First-principles data

PbZn2Cd2GeO8 (space group Pmm2, No. 25) | PBEsol+U (remark: doubtful: it includes the strain energy of another functional's geometry) | energy of mixing from CdZnPbO4 and CdZnGeO4 in the Pmma structure: 17.09 meV/atom